Computed values

r2SCAN gives NaBa3O (space group Amm2) a mass per unit volume of 3.17 g cm⁻³, a decomposition energy ΔEd (compound minus competing phases) of 55 meV atom⁻¹, an energy of cohesion of 3.09 eV atom⁻¹ and a N(EF) of 0.67 per eV per atom.
r2SCAN predicts that Pd3CdPbS2 (space group R-3m) has a mass per unit volume of 8.41 g cm⁻³, a decomposition energy ΔEd (compound minus competing phases) of 42 meV atom⁻¹, an energy of cohesion of 3.63 eV atom⁻¹ and a N(EF) of 0.24 per eV per atom.
r2SCAN predicts that LaNi2SbAs (space group P4/nmm) has a mass per unit volume of 8.05 g cm⁻³, a decomposition energy ΔEd (compound minus competing phases) of -15 meV atom⁻¹, an energy of cohesion of 4.57 eV atom⁻¹ and a N(EF) of 0.36 per eV per atom.
In the lab, Au (Fm-3m) shows a density of 19.3 g/cm³ (pure) and a cohesive energy of 368 kJ/mol (heat of sublimation). r2SCAN gives Au (space group Fm-3m) a mass per unit volume of 18.65 g cm⁻³, a decomposition energy ΔEd (compound minus competing phases) of 2 meV atom⁻¹, an energy of cohesion of 3.42 eV atom⁻¹ and a N(EF) of 0.27 per eV per atom.
As measured, CaAl2O4 (orthorhombic) has a density of 2.98 g/cm³ (single crystal). r2SCAN predicts that orthorhombic CaAl₂O₄ (space group Cmcm, No. 63) has a mass per unit volume of 3.95 g cm⁻³, a decomposition energy ΔEd (compound minus competing phases) of 91 meV atom⁻¹ and an energy of cohesion of 6.18 eV atom⁻¹.
PBEsol gives Sc2VAl3 (space group R-3m) a mass per unit volume of 3.50 g cm⁻³, a decomposition energy ΔEd (compound minus competing phases) of 31 meV atom⁻¹ and a N(EF) of 0.84 per eV per atom.
r2SCAN gives monoclinic NaLaPdO₃ (space group C2/m, No. 12) a mass per unit volume of 6.18 g cm⁻³, a decomposition energy ΔEd (compound minus competing phases) of 40 meV atom⁻¹ and an energy of cohesion of 5.08 eV atom⁻¹.
PBE0 gives Ca3PbTi8F40 (space group Cm) a mass per unit volume of 2.89 g cm⁻³ and a decomposition energy ΔEd (compound minus competing phases) of 22 meV atom⁻¹.
Experiment gives Ho2S3 (monoclinic, P21/m) a density of 5.92 g/cm³. r2SCAN predicts that orthorhombic Ho₂S₃ (space group Pnma, No. 62) has a mass per unit volume of 6.67 g cm⁻³ and a decomposition energy ΔEd (compound minus competing phases) of 21 meV atom⁻¹.
r2SCAN gives hexagonal Li₂IrSi₃ (space group P6₃/mmc, No. 194) a mass per unit volume of 5.70 g cm⁻³, a decomposition energy ΔEd (compound minus competing phases) of -27 meV atom⁻¹, an energy of cohesion of 4.56 eV atom⁻¹ and a N(EF) of 0.24 per eV per atom.
r2SCAN gives TiTc2 (space group I4/mmm) a mass per unit volume of 9.23 g cm⁻³, a decomposition energy ΔEd (compound minus competing phases) of 18 meV atom⁻¹, an energy of cohesion of 6.14 eV atom⁻¹ and a N(EF) of 0.60 per eV per atom.
r2SCAN predicts that rhombohedral Ti₃PtN (space group R3̄c, No. 167) has a mass per unit volume of 8.60 g cm⁻³, a decomposition energy ΔEd (compound minus competing phases) of -47 meV atom⁻¹, an energy of cohesion of 6.25 eV atom⁻¹ and a N(EF) of 0.54 per eV per atom.